Simulation summary

MgPt2Sn2 [Pmmn] by r2SCAN => maximum ρλ over the transport axes 35.9 ×10⁻¹⁶ Ω m²
Pt8Si2B [C2/m] by r2SCAN => maximum ρλ over the transport axes 12.1 ×10⁻¹⁶ Ω m²
LaMnAuGe2 [I-4m2] by r2SCAN => maximum ρλ over the transport axes 26.1 ×10⁻¹⁶ Ω m², spin polarisation of the current 42 %
Pd6Au2Si [Amm2] by r2SCAN => maximum ρλ over the transport axes 20.8 ×10⁻¹⁶ Ω m²
La8Rh5Pd [I-4] by r2SCAN => maximum ρλ over the transport axes 29.4 ×10⁻¹⁶ Ω m²
Rh2CrSb [I4/mmm] by r2SCAN => maximum ρλ over the transport axes 26.8 ×10⁻¹⁶ Ω m²
Sc2Hf4Ga3N3 [C2/c] by r2SCAN => maximum ρλ over the transport axes 49.2 ×10⁻¹⁶ Ω m²
RhPd3Ge2 [Pmc21] by r2SCAN => maximum ρλ over the transport axes 50.4 ×10⁻¹⁶ Ω m²
SrNi4Ga8 [I4/mmm] by r2SCAN => maximum ρλ over the transport axes 23.9 ×10⁻¹⁶ Ω m²
Li6CdPb [R-3m] by r2SCAN => maximum ρλ over the transport axes 18.3 ×10⁻¹⁶ Ω m²
Ti6Al2Ge [P-62m] by r2SCAN => maximum ρλ over the transport axes 52.4 ×10⁻¹⁶ Ω m²
Sc2Ni3Ru [R-3m] by r2SCAN => maximum ρλ over the transport axes 13.3 ×10⁻¹⁶ Ω m²
LaHf5 [P-62m] by r2SCAN => maximum ρλ over the transport axes 24.0 ×10⁻¹⁶ Ω m²
Mg8Ir2Bi3 [Cmmm] by r2SCAN => maximum ρλ over the transport axes 45.3 ×10⁻¹⁶ Ω m²
La8InGa2 [Immm] by r2SCAN => maximum ρλ over the transport axes 25.9 ×10⁻¹⁶ Ω m²
Zr6NbZn [Fmmm] by r2SCAN => maximum ρλ over the transport axes 17.1 ×10⁻¹⁶ Ω m²
Lu5Si3O [I4/mcm] by r2SCAN => maximum ρλ over the transport axes 48.7 ×10⁻¹⁶ Ω m², spin polarisation of the current 26 %
Sc2NiPt3Ga2 [P3m1] by r2SCAN => maximum ρλ over the transport axes 19.6 ×10⁻¹⁶ Ω m²
Ca5Sb3 [P63/mcm] by r2SCAN+rVV10 => maximum ρλ over the transport axes 598 ×10⁻¹⁶ Ω m², spin polarisation of the current 17 %
Sr2PdZn3 [Pmm2] by r2SCAN => maximum ρλ over the transport axes 18.3 ×10⁻¹⁶ Ω m²
Ba4Sn2O [P21/m] by r2SCAN => maximum ρλ over the transport axes 549 ×10⁻¹⁶ Ω m²
Sc5Sn2Sb [I4/mcm] by r2SCAN => maximum ρλ over the transport axes 36.2 ×10⁻¹⁶ Ω m², spin polarisation of the current 11 %
Zr4TiZn [Cmmm] by r2SCAN => maximum ρλ over the transport axes 17.5 ×10⁻¹⁶ Ω m², spin polarisation of the current 14 %
EuNi2B2C [I4/mmm] by r2SCAN => maximum ρλ over the transport axes 20.8 ×10⁻¹⁶ Ω m²
AgAl4 [I4/mmm] by r2SCAN => maximum ρλ over the transport axes 10.8 ×10⁻¹⁶ Ω m²
Sc4AlC2Sb [P-6m2] by r2SCAN => maximum ρλ over the transport axes 522 ×10⁻¹⁶ Ω m²
PdZn15 [P-6m2] by r2SCAN => maximum ρλ over the transport axes 13.6 ×10⁻¹⁶ Ω m²
CaVSb3 [Pbcm] by r2SCAN+rVV10 => maximum ρλ over the transport axes 509 ×10⁻¹⁶ Ω m²
Sr2MnIr4Ge3 [P-4m2] by r2SCAN => maximum ρλ over the transport axes 28.7 ×10⁻¹⁶ Ω m²
BaNi [R-3m] by r2SCAN+rVV10 => maximum ρλ over the transport axes 64.7 ×10⁻¹⁶ Ω m²
ScIrSi [Pnma] by r2SCAN => maximum ρλ over the transport axes 63.0 ×10⁻¹⁶ Ω m²
La2YAlC [P4/mmm] by r2SCAN => maximum ρλ over the transport axes 56.5 ×10⁻¹⁶ Ω m²